DFT results

Calculations on C at an interstitial site near the interface between (0001)-oriented 4H-SiC and its Al$_{2}$O$_{3}$ overlayer (3.1 Å into the amorphous Al2O3 from interface 1, the Si face, (0001), of 4H-SiC against Al2O3, bonded to 1 Al + 2 O at charge +2, bonded to 4 Al at charge -4) with HSE06 (remark: one site in one model; a metastable level; includes a wider rearrangement of the stack; the defect moves or rebonds away from this site; its depth differs with its charge; this method missed its lab check) yield a thermodynamic transition level ε(-2/-3) relative to the 4H-SiC valence band maximum of 1.31 eV, a -2/-3 transition level below the CBM of 4H-SiC of 1.83 eV, an ε(-2/-3) − E$_{VBM}$, a-Al$_{2}$O$_{3}$ of 3.20 eV and an energy from the -2/-3 transition level up to the amorphous Al$_{2}$O$_{3}$ CBM of 2.23 eV.